First-principles data

Q: What does GGA-PBEsol give for SnIrTi6O(212) (space group #31)?
A: The surface energy γ is 1.92 J/m^2.